Simulation summary

Q: What does r²SCAN on r²SCAN+rVV10 geometries give for a Si atom (in SiH3; bonded to 3 H, and to Cl of the surface) of reacted Si2H6 (split into ClH3Si (with Cl from the slab, with no bond to the surface) and SiH3 (on Si)) on Cl-terminated Si(100)-(2×1) (one Cl per dimer atom) (surface coverage 0.85 nm⁻²) (remark: other products may be lower)?
A: The net Bader charge of the silicon atom in the ground state is 2.68 e, the Bader charge on Si in the core-hole state, including the charge of the hole is 1.87 e and the Bader electrons gained by the adsorbate upon core-hole creation (overestimates the charge transfer) is 0.58.

Q: What does r²SCAN give for N on O's site in α-quartz SiO2 (P3221) (charge -1)?
A: The mean QTAIM charge q(Si) of 2 atoms 1.6 Å from the centre of the defect is 3.17 e, the mean QTAIM charge q(O) of 2 atoms 2.7 Å from the centre of the defect is -1.62 e, the mean QTAIM charge q(O) of 4 atoms 2.8 Å from the centre of the defect is -1.62 e, the mean QTAIM charge q(O) of 2 atoms 3.2 Å from the centre of the defect is -1.62 e, the mean QTAIM charge q(Si) of 2 atoms 3.4 Å from the centre of the defect is 3.23 e and the mean QTAIM charge q(O) of 2 atoms 3.4 Å from the centre of the defect is -1.62 e.

Task: estimate the r²SCAN on r²SCAN+rVV10 geometries result for a surface Si atom (bonded to 4 Ti and 2 Si, and to Mg of the adsorbate; level with the adsorbate-free surface's top heavy atom; one of 2 alike) beside intact adsorbed MgCp2 on bare TiSi2 (001) substrate (C54 phase) (surface coverage 0.64 nm⁻²) (remark: the thin slab distorts; the surface is metastable, as it has a lower form; partly dissociated, with a bond stretched by over 18%).
Answer: net Bader charge of the silicon atom in the ground state -0.78 e and Bader charge on Si in the core-hole state, including the charge of the hole -1.18 e

Q: What does r²SCAN give for N on C's site next to a vacancy of Si in 4H-SiC (P63mc) (4H polytype, charge -3, on the Si site with 4 C at 1.88 to 1.89 Å and the C site with 4 Si at 1.88 to 1.90 Å)?
A: The mean QTAIM charge q(Si) of 3 atoms 2.2 Å from the centre of the defect is 2.81 e, the mean QTAIM charge q(C) of 2 atoms 2.6 Å from the centre of the defect is -2.64 e, the net Bader charge of one carbon atom located 2.7 Å from the centre of the defect is -2.64 e, the mean QTAIM charge q(Si) of 6 atoms 3.2 Å from the centre of the defect is 2.74 e, the mean QTAIM charge q(C) of 2 atoms 3.6 Å from the centre of the defect is -2.75 e and the mean QTAIM charge q(C) of 2 atoms 3.8 Å from the centre of the defect is -2.75 e.